{"compound": "Nb3VN4", "space_group": "P3m1", "system": "(11-20) surface, 6.2 Å film", "method": "GGA-PBEsol", "E_surf [J m⁻²]": 1.60}
{"compound": "tetragonal AlRu3Nb2", "space_group": "P4/mmm, #123", "system": "(1 1 0) facet, 6.6 Å film", "method": "WC", "remark": "doubtful: it includes the strain energy of another functional's geometry", "E_surf [J m⁻²]": 2.47}
{"compound": "La3AgO6", "space_group": "P2/m", "method": "HSE", "computed energy of the lowest unoccupied state relative to the highest occupied state [eV]": 2.440}
{"compound": "Mg2CdZn2Se5", "space_group": "Imm2", "system": "(100) surface, 6.2 Å film", "method": "HISS", "IP [eV]": 6.70}
{"compound": "monoclinic WSSe", "space_group": "Pm, #6", "system": "nanosheet, 1 layer", "method": "r2SCAN+D3(BJ)", "hole effective mass (harmonic mean over directions) [m0]": 0.413}
{"compound": "monoclinic ordered Mg0.5Zn0.5Te0.125S0.125Se0.75", "space_group": "Cm, #8", "method": "HSE", "computed bandgap [eV]": 2.35}
{"compound": "VS2", "space_group": "P63mc", "system": "Bi substituting for V, 1 in 8", "method": "vdW-DF-C09", "energy of substitution [eV]": 5.28}
{"compound": "tetragonal Rb2TeAt6", "space_group": "I4/m, #87", "system": "(1 0 1) facet, 20.2 Å film", "method": "MS1", "remark": "doubtful: it includes the strain energy of another functional's geometry", "E_surf [J m⁻²]": 0.05}
{"compound": "La2W3O12", "space_group": "C2/c", "method": "B1WC", "median optical transition energy [eV]": 9.575}
{"compound": "ordered Mg0.5Cd0.5S", "system": "(010) thin film, about 13 Å thick, with Sn for the outermost Mg", "method": "HISS", "IP [eV]": 4.27}
{"compound": "trigonal Ag2Ni7", "space_group": "P-31m, #162", "system": "neutral antisite Ni on the Ag sublattice, 27-atom cell, Ni-rich", "method": "r²SCAN", "remark": "doubtful: it includes the strain energy of another functional's geometry", "formation energy [eV]": 0.25}
{"compound": "LaCrOSe2", "space_group": "C2/m", "system": "(010) surface, 7.7 Å film", "method": "r²SCAN", "IP [eV]": 3.63}
{"compound": "tetragonal AgRhMg6", "space_group": "I4/mmm, #139", "system": "(1 0 0) facet, 11.4 Å film", "method": "GGA-PBEsol", "near-Fermi-level density of states (DOS, window half-width ≈ 0.2 eV) [states/eV per atom]": 0.436}
{"compound": "CaZn3Al", "space_group": "I4mm", "system": "(100) surface, 6.2 Å film", "method": "PET-MAD-S 1.6 (machine-learned potential)", "E_surf [J m⁻²]": 1.06}
{"compound": "ilmenite-type zinc metasilicate", "space_group": "R-3, #148", "system": "Ta substitutional on Zn, 1 in 8", "method": "r²SCAN", "total spin moment ms of the cell [Bohr magnetons]": 3}
{"compound": "LaYAlGa", "space_group": "I-4m2", "method": "HSE", "remark": "doubtful: it includes the strain energy of another functional's geometry", "mixing energy relative to LaYAl2 and LaYGa2 in the Fm-3m structure [meV atom⁻¹]": 7.677}
{"compound": "rhombohedral ordered CdS0.5Te0.5", "space_group": "R3m, #160", "system": "(11-20) facet, 6.5 Å film", "method": "HSE", "computed bandgap [eV]": 2.36}
{"compound": "InGaO2", "space_group": "R-3m", "method": "GGA-PBEsol", "formation energy [eV atom⁻¹]": -1.51}
{"compound": "tetragonal Ti3Sb", "space_group": "I4/mcm, #140", "system": "(1 0 1) facet, 11.6 Å film", "method": "r²SCAN", "near-Fermi-level density of states (DOS, window half-width ≈ 0.2 eV) [states/eV per atom]": 0.951}
{"compound": "tetragonal SnTiZr2", "space_group": "P4/mmm, #123", "system": "Hf substitutional on Zr, 1 in 16", "method": "r2SCAN+SOC", "near-Fermi-level density of states (DOS, window half-width ≈ 0.4 eV) [states/eV per atom]": 1.192}
{"compound": "hexagonal MoHfSi", "space_group": "P-62m, #189", "system": "(10-10) facet, 12.1 Å film", "method": "HSEsol", "computed bandgap [eV]": 0.00}
{"compound": "Tl5Te2Br", "space_group": "I4/mcm", "system": "neutral Tl vacancy (12-fold site), 32-atom cell", "method": "HSE", "computed largest spacing between adjacent energy levels near the Fermi level [eV]": 0.763, "computed energy of the lowest unoccupied state relative to the highest occupied state [eV]": 0.000}
{"compound": "Y2FeZnC", "space_group": "P4/mmm", "system": "Ni substituting for Fe, 1 in 6", "method": "GGA-PBEsol", "energy of substitution [eV]": -0.08}
{"compound": "orthorhombic Ru6TaHf5", "space_group": "Immm, #71", "system": "neutral antisite Hf on the Ru sublattice (next to 6 Hf, 6 Ru and 2 Ta), 24-atom cell, from the pure elements", "method": "r²SCAN", "formation energy [eV]": 2.62}